Calculations on the band of the twist of CH2 bonded to C and N (mixed with the rock of CH3 bonded to C; 3 modes per cell) at the reacting site before the step O-H* + O-Hf(NEtMe)3* → (O)2Hf(NEtMe)2* + HNEtMe (earlier: Hf(NEtMe)4 binds at O-H and loses NEtMe as HNEtMe) on amorphous SiO2 with a surface OH density of 4.1 nm⁻² (1.5 nm² cell) with DFT-PBEsol (remark: not checked against measurements; one small patch, and a learned potential made the glass; rough, from few k-points) yield a total in-plane IR intensity per cell (both components added) of 14 km/mol.
With DFT-PBEsol, we obtain for HfO2 in the tetragonal P42/nmc structure with Ba replacing 6.25% of the cations, charge-balanced by vacancies on 3.12% of the O sites (stress-free, one quasi-random Hf30Ba2O62 cell) (remark: not checked against measurements; the tetragonal cell is distorted, and is tetragonal only on average) an average ion-clamped dielectric constant ε_∞ of 5.06.
With r2SCAN-D4//ωB97X-D3(BJ), we obtain for gaseous OsF5⁺ (triplet, cation of: osmium pentafluoride) (remark: the singlet is spin-contaminated, so the true gap is probably about twice this) a S–T gap E_singlet − E_triplet (without ZPVE) of 0.30 eV.
With DFT-r2SCAN, we obtain for an O₂Si≡Si• centre near the SiO2/Si(001) interface, model 2 (0.9 Å into the amorphous SiO2 from interface 1, total charge 0, reaction: Si-H → bare Si + H on a nearby anion) (remark: one path at one site in one model; a route with other bond changes is lower; only H's modes are counted; the same calculation in HSE06 missed its lab check) a ZPE(TS) − ZPE(initial state), H isotope of -0.077 eV, a zero-point energy contribution to the forward reaction barrier for deuterium of -0.055 eV, a zero-point energy correction to the reverse barrier for hydrogen of -0.143 eV, a ΔZPE of the reverse barrier with deuterium of -0.101 eV, a zero-point vibrational energy (ZPVE) correction to the energy of reaction, with H of 0.066 eV and a reaction-energy shift from zero-point motion for ²H of 0.046 eV.
Calculations on a La-on-Si substitution (LaSi) in β-SiC (charge -1, no free-carrier scattering, 1e20 defects/cm³) with r2SCAN + T-matrix and Boltzmann transport (remark: this method missed its lab check on dopants that give free carriers; the defect's scattering is probably a little low) yield an avg. phonon-defect scattering rate (ΔIFC only, f = 2 THz) of 0.69 ns⁻¹, an avg. phonon-defect scattering rate (ΔIFC only, f = 3 THz) of 4.5 ns⁻¹, an avg. phonon-defect scattering rate (ΔIFC only, f = 4 THz) of 26 ns⁻¹, an avg. phonon-defect scattering rate (ΔIFC only, f = 6 THz) of 370 ns⁻¹, an avg. phonon-defect scattering rate (ΔIFC only, f = 8 THz) of 150 ns⁻¹ and an avg. phonon-defect scattering rate (ΔIFC only, f = 12 THz) of 54 ns⁻¹.
Calculations on an H atom (of a hydroxyl; nearest O at 0.975 and 2.34 Å; its O has Ga at 1.89 Å (which has 4 O), In at 2.31 Å (4 O)) at interstitial H (charge -1; as a hydroxyl; nearest metals Ga at 2.5 Å, In at 2.8 Å, Zn at 3.1 Å, Ga at 3.2 Å and Zn at 5.4 Å) in amorphous InGaZnO4 of low density (5.24 g/cm³) with HSE06 on r2SCAN geometries (remark: such values missed their lab check, which had only other elements; a learned potential made the glass; it may ionize in a larger cell; metals trap two of the electrons, and in HSE06 such forms are almost never as stable as charge +1; includes a lasting rearrangement of the glass) yield a ²H C_Q of 0.272 MHz and an electric-field-gradient (EFG) asymmetry η of 0.04.
Calculations on a Ga atom (neighbours O at 1.80, 1.84, 1.89 and 1.91 Å; nearest metal Ga at 2.88 Å; 3.98 Å from the defect) at interstitial H (charge 0; as H on metal; nearest metals Zn at 1.9 Å, Ga at 1.9 Å, Ga at 2.2 Å, Ga at 2.9 Å and Zn at 2.9 Å) in amorphous Ga-Zn oxide (Ga:Zn = 5:1) with HSE06 on r2SCAN geometries (remark: a learned potential made the glass; this form is never the stable one in HSE06) yield a s-channel spin population in the atom's projector augmented-wave sphere of 0.002 electrons, an on-site p spin magnetisation within the PAW radius of 0.006 electrons and a d-projected spin population within the atomic PAW sphere of 0.003 electrons.
Calculations on fcc Al(111) roughened by a half-monolayer strip of its own atoms between two straight steps (steps about 14.7 Å apart, 83 Å² surface cell) with r2SCAN + Boltzmann transport (remark: this method missed its lab check) yield a diffuse scattering fraction 1 - p (0 for specular scattering) of 0.634, a Δρ·d per surface, thick-film limit, averaged over current directions of 6.00 μΩ cm nm, a surface-scattering resistivity × thickness per surface of a thick film, for transport along the steps in the [10-1] direction of 4.66 μΩ cm nm and a single-surface contribution to Δρ·d in a thick film with [1-21] current transverse to the steps of 7.34 μΩ cm nm.